Simulation summary

crystal  system  functional  remark  result
wurtzite AlN:Ge with 12.5% cation-site substitution and 4.17% of cation sites vacant for charge compensation  zero stress, one Al40Ge6N48 special quasirandom structure (SQS), single-domain  HSE06  the same calculation in r2SCAN+rVV10 missed its lab check  piezoelectric constant d33 5.4 pm/V; piezoelectric constant d31 -2.2 pm/V; piezoelectric constant d15 -2.9 pm/V; piezoelectric constant d33,f of a clamped film (along c) 4.21 pm/V
wurtzite GaN with Li on 4.17% of the cation sites and Hf on 8.33% of the cation sites  stress-free, one quasi-random Ga42Hf4Li2N48 cell, single domain  LDA  the same calculation in r2SCAN+rVV10 missed its lab check  piezoelectric constant d33 4.5 pm/V; piezoelectric constant d31 -2.1 pm/V; piezoelectric constant d15 -3.6 pm/V; piezoelectric constant d33,f of a clamped film (along c) 3.11 pm/V
polar orthorhombic (Pca21) ZrO2 with La on 3.12% of the cation sites, Al on 3.12% of the cation sites and compensating vacancies on 1.56% of the O sites  stress-free, one quasi-random Zr30LaAlO63 cell, single domain, axis 1 the long one and 3 along the polarization as counted from fluorite  PBEsol  not checked against measurements  piezoelectric constant d33 -3.3 pm/V; piezoelectric constant d31 -1.5 pm/V; piezoelectric constant d32 -4.1 pm/V; piezoelectric constant d15 -2.5 pm/V; piezoelectric constant d24 8.0 pm/V; piezoelectric constant d33,f of a clamped film (along c) -5.14 pm/V
Al0.75Sc0.25N (wurtzite), Ca content 8.33% and Hf content 8.33% of cation sites  zero stress, one Al28Sc12Hf4Ca4N48 special quasirandom structure (SQS), single-domain  LDA  the same calculation in r2SCAN+rVV10 missed its lab check  piezoelectric constant d33 45.4 pm/V; piezoelectric constant d31 -16.5 pm/V; piezoelectric constant d15 -2.9 pm/V; piezoelectric constant d33,f of a clamped film (along c) 18.16 pm/V
wurtzite Zn0.67Mg0.33O:Ti with 2.08% cation-site substitution and 2.08% of cation sites vacant for charge compensation  zero stress, one Zn30Mg16TiO48 special quasirandom structure (SQS), single-domain  HSE06  the same calculation in r2SCAN+rVV10 missed its lab check  piezoelectric constant d33 13.8 pm/V; piezoelectric constant d31 -5.8 pm/V; piezoelectric constant d15 -8.4 pm/V; piezoelectric constant d33,f of a clamped film (along c) 7.50 pm/V
w-Al0.75Sc0.25N with mutually compensating cation and nitrogen vacancies (2.08% and 2.08% of the respective sublattices)  zero stress, one Al35Sc12N47 special quasirandom structure (SQS), single-domain  PBEsol  -  piezoelectric constant d33 24.2 pm/V; piezoelectric constant d31 -8.0 pm/V; piezoelectric constant d15 -2.5 pm/V; piezoelectric constant d33,f of a clamped film (along c) 14.22 pm/V
wurtzite AlN:O with 6.25% anion-site substitution and 2.08% of cation sites vacant for charge compensation  Al47N45O3 supercell, zero stress, monodomain  LDA  the same calculation in r2SCAN+rVV10 missed its lab check  piezoelectric constant d33 6.3 pm/V; piezoelectric constant d31 -2.7 pm/V; piezoelectric constant d15 -3.3 pm/V; piezoelectric constant d33,f of a clamped film (along c) 4.57 pm/V
Hf0.25Zr0.75O2:Sc (Pca2₁, 6.25% cation-site substitution, 1.56% of O sites vacant for charge balance)  stress-free, one Zr23Hf7Sc2O63 SQS, monodomain, 1 = long axis, 3 = polarization direction with fluorite as the nonpolar reference  r²SCAN  not checked against measurements  piezoelectric constant d33 -1.4 pm/V; piezoelectric constant d31 -3.2 pm/V; piezoelectric constant d32 -2.6 pm/V; piezoelectric constant d15 -3.2 pm/V; piezoelectric constant d24 8.3 pm/V; piezoelectric constant d33,f of a clamped film (along c) -3.16 pm/V
GaN (wurtzite), Ca content 8.33% and Ta content 4.17% of cation sites  zero stress, one Ga42Ca4Ta2N48 special quasirandom structure (SQS), single-domain  HSE06  the same calculation in r2SCAN+rVV10 missed its lab check  piezoelectric constant d33 4.4 pm/V; piezoelectric constant d31 -2.0 pm/V; piezoelectric constant d15 -3.2 pm/V; piezoelectric constant d33,f of a clamped film (along c) 3.07 pm/V
wurtzite AlN with Si on 8.33% of the cation sites and C on 8.33% of the anion sites  stress-free, one quasi-random Al44Si4C4N44 cell, single domain  HSE06  the same calculation in r2SCAN+rVV10 missed its lab check  piezoelectric constant d33 5.3 pm/V; piezoelectric constant d31 -2.1 pm/V; piezoelectric constant d15 -2.4 pm/V; piezoelectric constant d33,f of a clamped film (along c) 4.12 pm/V
HfO2:Dy (Pca2₁, 18.8% cation-site substitution, 4.69% of O sites vacant for charge balance)  stress-free, one Hf26Dy6O61 SQS, monodomain, 1 = long axis, 3 = polarization direction with fluorite as the nonpolar reference  r2SCAN+rVV10  not checked against measurements; the polar phase is strongly distorted  piezoelectric constant d33 -1.2 pm/V; piezoelectric constant d31 1.6 pm/V; piezoelectric constant d32 -0.6 pm/V; piezoelectric constant d15 4.2 pm/V; piezoelectric constant d24 8.3 pm/V; piezoelectric constant d33,f of a clamped film (along c) -0.80 pm/V
Hf0.5Zr0.5O2:Tm (Pca2₁, 18.8% cation-site substitution, 4.69% of O sites vacant for charge balance)  stress-free, one Hf13Zr13Tm6O61 SQS, monodomain, 1 = long axis, 3 = polarization direction with fluorite as the nonpolar reference  HSE06  not checked against measurements; the polar phase is strongly distorted  piezoelectric constant d33 -0.4 pm/V; piezoelectric constant d31 0.6 pm/V; piezoelectric constant d32 -1.6 pm/V; piezoelectric constant d15 3.0 pm/V; piezoelectric constant d24 9.6 pm/V; piezoelectric constant d33,f of a clamped film (along c) -0.78 pm/V
GaN (wurtzite), Zn content 8.33% and Nb content 4.17% of cation sites  zero stress, one Ga42Zn4Nb2N48 special quasirandom structure (SQS), single-domain  r²SCAN  the same calculation in r2SCAN+rVV10 missed its lab check  piezoelectric constant d33 3.0 pm/V; piezoelectric constant d31 -1.5 pm/V; piezoelectric constant d15 -2.9 pm/V; piezoelectric constant d33,f of a clamped film (along c) 2.19 pm/V
ZnO (wurtzite)  stress-free, single domain  r2SCAN+rVV10  may be wrong, to judge by measurements  piezoelectric constant d33 12.7 pm/V; piezoelectric constant d31 -6.3 pm/V; piezoelectric constant d15 -14.5 pm/V; piezoelectric constant d33,f of a clamped film (along c) 5.95 pm/V
ZrO2:(Y,F) in the polar Pca2₁ phase, 6.25% cation-site Y and 3.12% anion-site F  stress-free, one Zr30Y2O62F2 SQS, monodomain, 1 = long axis, 3 = polarization direction with fluorite as the nonpolar reference  LDA  not checked against measurements  piezoelectric constant d33 -3.3 pm/V; piezoelectric constant d31 -0.6 pm/V; piezoelectric constant d32 -2.8 pm/V; piezoelectric constant d15 -1.9 pm/V; piezoelectric constant d24 8.9 pm/V; piezoelectric constant d33,f of a clamped film (along c) -4.53 pm/V
wurtzite Al0.67Sc0.33N with Zn on 8.33% of the cation sites and Si on 8.33% of the cation sites  stress-free, one quasi-random Al24Sc16Si4Zn4N48 cell, single domain  r2SCAN+rVV10  this method missed its lab check  piezoelectric constant d33 22.6 pm/V; piezoelectric constant d31 -8.2 pm/V; piezoelectric constant d15 -3.0 pm/V; piezoelectric constant d33,f of a clamped film (along c) 12.11 pm/V